| Crystal | Space group | System | Theory | Remark | ΔE_sub [eV] |
|---|---|---|---|---|---|
| Mo1 S7 Te1 W3 | P3m1 | Se_Te center, sublattice concentration 1/4 | DFT (LDA) | doubtful: it includes the strain energy of another functional's geometry | -1.17 |
| As2 Ga7 N2 P3 | P1 | S_N center (site 2 of 2), sublattice concentration 1/4 | DFT (r2SCAN) | doubtful | -0.65 |
| tavorite LiCoSO₄F | - | Bi_Co center (site 1 of 2), sublattice concentration 1/4 | DFT (r2SCAN) | - | 1.86 |
| Al1 Co1 Ni1 Ta1 | F4̄3m | Nb_Ta center, sublattice concentration 1/8 | DFT (r2SCAN) | doubtful: it includes the strain energy of another functional's geometry | -1.17 |
| Ga1 In3 S3 Se1 | Pm | Sn_In center (next to 1 In and 3 S), sublattice concentration 1/12 | optPBE-vdW | doubtful: it includes the strain energy of another functional's geometry | 0.89 |
| SrAg2SiTe4 | I222 | Ga substituting for Si, 1 in 4 | PET-OMAD-S+D3(BJ) (machine-learned potential) | - | -0.53 |
| tetragonal Pt₃Al | P4/mbm | Sc_Pt center (site 3 of 3), sublattice concentration 1/24 | hybrid DFT (HSE06) | doubtful: a label or description may not fit the structure that was computed | -2.46 |
| La2Pd2Cu | C2/m | Ag substituting for Cu, 1 in 6 | DFT (r2SCAN) | - | -0.23 |